Simulation summary

Ni(PF₃)₄(g) + 2/3 Si₃H₈(g) → NiSi₂(s) + 4 PF₃(g) + 8/3 H₂(g); r2SCAN+rVV10//rev-vdW-DF2 (remark: this method missed its lab check, putting depositions too far uphill); electronic reaction energy ΔE_r 1.09 eV; ΔG_rxn (200 °C, each gas at 1 bar) -2.39 eV; ΔG_rxn (300 °C, each gas at 1 bar) -3.03 eV; ΔG_rxn (400 °C, each gas at 1 bar) -3.67 eV
reaction 3 Ir(C2H4)2Cp(g) + 5 SiH4(g) → Ir3Si5(s) + 3 CpH(g) + 6 C2H4(g) + 17/2 H2(g); rev-vdW-DF2 (remark: this method missed its lab check, putting depositions too far uphill); electronic reaction energy ΔE_r -6.05 eV; ΔG_rxn (200 °C, each gas at 1 bar) -12.33 eV; ΔG_rxn (300 °C, each gas at 1 bar) -13.54 eV; ΔG_rxn (400 °C, each gas at 1 bar) -14.77 eV
reaction of Mo(C₆H₆)₂ gas with 6 CH₃CH(CH₃)OH gas to form solid molybdenum, 6 CH₃C(CH₃)O(g) and 6 C₂H₄(g); RPBE//rev-vdW-DF2 (remark: this method missed its lab check, putting depositions too far uphill); electronic reaction energy ΔE_r 2.24 eV; ΔG_rxn (200 °C, each gas at 1 bar) -3.14 eV; ΔG_rxn (300 °C, each gas at 1 bar) -4.13 eV; ΔG_rxn (400 °C, each gas at 1 bar) -5.10 eV
reaction Rh(cod)Cp(g) + 1/2 CH3OH(g) → Rh(s) + cod(g) + CpH(g) + 1/2 HCHO(g), cod: 1,5-cyclooctadiene; optB88-vdW//rev-vdW-DF2 (remark: this method missed its lab check, putting depositions too far uphill); electronic reaction energy ΔE_r 0.73 eV; ΔG_rxn (200 °C, each gas at 1 bar) -0.25 eV; ΔG_rxn (300 °C, each gas at 1 bar) -0.44 eV; ΔG_rxn (400 °C, each gas at 1 bar) -0.63 eV
reaction Cu(dmap)2(g) + 4 AlH3(N(CH3)3)(g) → CuAl2(s) + 2 AlH2(dmap)(g) + 4 N(CH3)3(g) + 4 H2(g), dmap: 1-dimethylamino-2-propoxide; optB88-vdW//rev-vdW-DF2 (remark: this method missed its lab check, putting depositions too far uphill); electronic reaction energy ΔE_r -2.98 eV; ΔG_rxn (200 °C, each gas at 1 bar) -6.24 eV; ΔG_rxn (300 °C, each gas at 1 bar) -6.87 eV; ΔG_rxn (400 °C, each gas at 1 bar) -7.50 eV
reaction Ti(N(CH3)2)4(g) + 4 SiHCl3(g) → TiSi2(s) + 2 SiCl4(g) + 4 CH3NCH2(g) + 2 H2(g) + 4 HCl(g); rev-vdW-DF2 (remark: this method missed its lab check, putting depositions too far uphill); electronic reaction energy ΔE_r 7.90 eV; ΔG_rxn (200 °C, each gas at 1 bar) 2.78 eV; ΔG_rxn (300 °C, each gas at 1 bar) 1.86 eV; ΔG_rxn (400 °C, each gas at 1 bar) 0.95 eV
reaction IrH(PF3)4(g) + 6 H2(g) + 11/3 NH3(g) → Ir(s) + 11/6 N2(g) + 4 PH3(g) + 12 HF(g); rev-vdW-DF2 (remark: this method missed its lab check, putting depositions too far uphill); electronic reaction energy ΔE_r 10.69 eV; ΔG_rxn (200 °C, each gas at 1 bar) 4.70 eV; ΔG_rxn (300 °C, each gas at 1 bar) 3.53 eV; ΔG_rxn (400 °C, each gas at 1 bar) 2.37 eV
reaction 3 Rh(acac)3(g) + 4 SiH4(g) → Rh3Si4(s) + 9 CH3CCH(g) + 63/8 CH2CO(g) + 9/4 CO2(g) + 8 H2(g) + 45/8 H2O(g), acac: acetylacetonate; optB88-vdW//rev-vdW-DF2 (remark: this method missed its lab check, putting depositions too far uphill); electronic reaction energy ΔE_r 23.48 eV; ΔG_rxn (200 °C, each gas at 1 bar) 1.56 eV; ΔG_rxn (300 °C, each gas at 1 bar) -2.51 eV; ΔG_rxn (400 °C, each gas at 1 bar) -6.58 eV
reaction 33/2 Mo(s) + MoCp(CO)2(NO)(g) → 7 Mo2C(s) + Mo2N(s) + 3/2 MoO2(s) + 5/2 H2(g); rev-vdW-DF2 (remark: this method missed its lab check, putting depositions too far uphill); electronic reaction energy ΔE_r -10.91 eV; ΔG_rxn (200 °C, each gas at 1 bar) -11.78 eV; ΔG_rxn (300 °C, each gas at 1 bar) -11.79 eV; ΔG_rxn (400 °C, each gas at 1 bar) -11.84 eV
reaction Sc(Me-amd)Cp2(g) + 3 Al(CH3)3(g) → Al3Sc(s) + 21/5 CpH(g) + 2 HCN(g) + 47/5 H2(g), Me-amd: N,N'-dimethylacetamidinate; r2SCAN+rVV10//rev-vdW-DF2 (remark: this method missed its lab check, putting depositions too far uphill); electronic reaction energy ΔE_r 12.78 eV; ΔG_rxn (200 °C, each gas at 1 bar) 4.96 eV; ΔG_rxn (300 °C, each gas at 1 bar) 3.71 eV; ΔG_rxn (400 °C, each gas at 1 bar) 2.45 eV
the reaction 1/2 [RuF5]2(g) + 5/3 SiH3CH3(g) → Ru(s) + 5/3 SiF3CH3(g) + 5/2 H2(g); RPBE//rev-vdW-DF2 (remark: this method missed its lab check, putting depositions too far uphill); electronic reaction energy ΔE_r -9.70 eV; ΔG_rxn (200 °C, each gas at 1 bar) -10.84 eV; ΔG_rxn (300 °C, each gas at 1 bar) -11.06 eV; ΔG_rxn (400 °C, each gas at 1 bar) -11.28 eV
the reaction 1/2 Co2(CO)8(g) + Si2H6(g) → CoSi2(s) + 4 CO(g) + 3 H2(g); r2SCAN+rVV10//rev-vdW-DF2 (remark: this method missed its lab check, putting depositions too far uphill); electronic reaction energy ΔE_r 1.44 eV; ΔG_rxn (200 °C, each gas at 1 bar) -2.18 eV; ΔG_rxn (300 °C, each gas at 1 bar) -2.87 eV; ΔG_rxn (400 °C, each gas at 1 bar) -3.55 eV
reaction 8 Al(CH3CH(CH2)CH3)3(g) + TaI5(g) → Al3Ta(s) + 5 Al(CH3CH(CH2)CH3)2I(g) + 14 CH3C(CH2)CH3(g) + 7 H2(g); optB88-vdW//rev-vdW-DF2 (remark: this method missed its lab check, putting depositions too far uphill); electronic reaction energy ΔE_r 6.98 eV; ΔG_rxn (200 °C, each gas at 1 bar) -7.19 eV; ΔG_rxn (300 °C, each gas at 1 bar) -9.72 eV; ΔG_rxn (400 °C, each gas at 1 bar) -12.27 eV
reaction 1.321 MoSi2(s) + MoF5(g) → 0.4643 Mo5Si3(s) + 5/4 SiF4(g); optB88-vdW//rev-vdW-DF2 (remark: this method missed its lab check, putting depositions too far uphill); electronic reaction energy ΔE_r -5.24 eV; ΔG_rxn (200 °C, each gas at 1 bar) -5.17 eV; ΔG_rxn (300 °C, each gas at 1 bar) -5.16 eV; ΔG_rxn (400 °C, each gas at 1 bar) -5.15 eV
reaction Ta(N(CH3)2)5(g) + 2 SiCl4(g) + 3/2 H2(g) → TaSi2(s) + 5 HCN(g) + 5 CH4(g) + 8 HCl(g); r2SCAN+rVV10//rev-vdW-DF2 (remark: this method missed its lab check, putting depositions too far uphill); electronic reaction energy ΔE_r 13.13 eV; ΔG_rxn (200 °C, each gas at 1 bar) 2.20 eV; ΔG_rxn (300 °C, each gas at 1 bar) 0.19 eV; ΔG_rxn (400 °C, each gas at 1 bar) -1.81 eV
reaction 2 CoCp(CO)2(g) + 1/2 Si2Cl6(g) + 5/2 H2(g) → Co2Si(s) + 2 CpH(g) + 4 CO(g) + 3 HCl(g); optB88-vdW//rev-vdW-DF2 (remark: this method missed its lab check, putting depositions too far uphill); electronic reaction energy ΔE_r 4.50 eV; ΔG_rxn (200 °C, each gas at 1 bar) 1.48 eV; ΔG_rxn (300 °C, each gas at 1 bar) 0.88 eV; ΔG_rxn (400 °C, each gas at 1 bar) 0.29 eV
reaction 3 MoH2Cp2(g) + 4/3 SiH3Cl(g) → Mo3Si(s) + 1/3 SiCl4(g) + 6 CpH(g) + 2 H2(g); rev-vdW-DF2 (remark: this method missed its lab check, putting depositions too far uphill); electronic reaction energy ΔE_r -0.86 eV; ΔG_rxn (200 °C, each gas at 1 bar) -3.68 eV; ΔG_rxn (300 °C, each gas at 1 bar) -4.30 eV; ΔG_rxn (400 °C, each gas at 1 bar) -4.90 eV
reaction W(CO)₆(gas) + 2 SiH₃N(CH₃)₂(gas) ⟶ WSi₂(solid) + 2 HN(CH₃)₂(gas) + 6 CO(gas) + 2 H₂(gas); rev-vdW-DF2 (remark: this method missed its lab check, putting depositions too far uphill); electronic reaction energy ΔE_r 4.15 eV; ΔG_rxn (200 °C, each gas at 1 bar) -0.52 eV; ΔG_rxn (300 °C, each gas at 1 bar) -1.44 eV; ΔG_rxn (400 °C, each gas at 1 bar) -2.34 eV
reaction 31 Ni(Me-amd)2(g) + 12 SiH4(g) → Ni31Si12(s) + 62 CH3NC(CH3)NCH2(g) + 55 H2(g), Me-amd: N,N'-dimethylacetamidinate; RPBE//rev-vdW-DF2 (remark: this method missed its lab check, putting depositions too far uphill); electronic reaction energy ΔE_r 25.83 eV; ΔG_rxn (200 °C, each gas at 1 bar) -33.96 eV; ΔG_rxn (300 °C, each gas at 1 bar) -44.23 eV; ΔG_rxn (400 °C, each gas at 1 bar) -54.62 eV
reaction Al(CH3CH(CH2)CH3)3(g) + Co(Me-amd)2(g) → CoAl(s) + CH3CH(CH3)CH3(g) + 2 CH3C(CH2)CH3(g) + 1/4 CH3CCH(g) + 13/4 CH3CN(g) + 3/4 HCN(g) + 15/4 H2(g), Me-amd: N,N'-dimethylacetamidinate; RPBE//rev-vdW-DF2 (remark: this method missed its lab check, putting depositions too far uphill); electronic reaction energy ΔE_r 1.69 eV; ΔG_rxn (200 °C, each gas at 1 bar) -5.46 eV; ΔG_rxn (300 °C, each gas at 1 bar) -6.71 eV; ΔG_rxn (400 °C, each gas at 1 bar) -7.95 eV
the reaction Ni(iPr-dad)2(g) + 25/2 AlH(CH3)2(g) → NiAl(s) + 23/2 AlH2(CH3)(g) + 17/2 CH3CCH(g) + 4 HCN(g) + 12 H2(g), iPr-dad: 1,4-diisopropyl-1,4-diazabutadiene; optB88-vdW//rev-vdW-DF2 (remark: this method missed its lab check, putting depositions too far uphill); electronic reaction energy ΔE_r 32.26 eV; ΔG_rxn (200 °C, each gas at 1 bar) 13.36 eV; ΔG_rxn (300 °C, each gas at 1 bar) 10.25 eV; ΔG_rxn (400 °C, each gas at 1 bar) 7.16 eV
reaction 2 Ni(dmap)2(g) + 2 SiHCl3(g) → Ni2Si(s) + 4 CH3N(CH3)CH2C(CH3)O(g) + SiCl4(g) + 2 H2(g) + 2 HCl(g), dmap: 1-dimethylamino-2-propoxide; RPBE//rev-vdW-DF2 (remark: this method missed its lab check, putting depositions too far uphill); electronic reaction energy ΔE_r 0.31 eV; ΔG_rxn (200 °C, each gas at 1 bar) -4.72 eV; ΔG_rxn (300 °C, each gas at 1 bar) -5.62 eV; ΔG_rxn (400 °C, each gas at 1 bar) -6.53 eV
reaction 2 Ru(chd)(CO)3(g) + 3 SiH2I2(g) → Ru2Si3(s) + 2 chd(g) + 6 CO(g) + 3 H2(g) + 3 I2(g), chd: 1,3-cyclohexadiene; rev-vdW-DF2 (remark: this method missed its lab check, putting depositions too far uphill); electronic reaction energy ΔE_r 6.04 eV; ΔG_rxn (200 °C, each gas at 1 bar) -0.03 eV; ΔG_rxn (300 °C, each gas at 1 bar) -1.19 eV; ΔG_rxn (400 °C, each gas at 1 bar) -2.33 eV
reaction MoI4(g) + 3 SiH4(g) → MoSi2(s) + SiI4(g) + 6 H2(g); rev-vdW-DF2 (remark: this method missed its lab check, putting depositions too far uphill); electronic reaction energy ΔE_r -3.53 eV; ΔG_rxn (200 °C, each gas at 1 bar) -4.90 eV; ΔG_rxn (300 °C, each gas at 1 bar) -5.15 eV; ΔG_rxn (400 °C, each gas at 1 bar) -5.41 eV